Computed values

1. HfTa2AsP2 in Amm2, no. 38: PET-MAD-S 1.6 (machine-learned potential) B_0 156 GPa
2. WS2O in P6/mmm: r²SCAN+SOC volume per atom 23 A^3/atom
3. alpha-CO, at 1.5 GPa: LDA softest optical mode frequency at q = 0 (negative if unstable) 51.04 cm^-1
4. ZnCoV4 in P4/mmm, no. 123: LDA N(E) within ~0.2 eV of E_F 1.195 states/eV per atom
5. ordered Zr0.5Hf0.5N in R-3m, no. 166, on the lattice of YHfN2: PBEsol ab-plane electron-phonon resistivity at 300 K 19.28 μΩ·cm, c-axis electron-phonon resistivity at 300 K 23.66 μΩ·cm, e-ph coupling constant 0.846, electron mean free path λ (300 K) 4.124 nm
6. V3Se2 in I4/mmm, no. 139: HSE06+D3(BJ) (remark: without LO-TO splitting) ω_max(Γ) 406 cm^-1
7. Sb6WO12 in R-3, no. 148: r²SCAN+D3(BJ) frequency of the highest optical mode at Γ in the computed cell 875.5 cm^-1
8. LiO8 in Cm: AM05 (remark: doubtful: the cells may differ in a second way, such as a distortion that only some of them made, so their differences needn't come from the stated change) N(E) within ~0.2 eV of E_F 0.279 states/eV per atom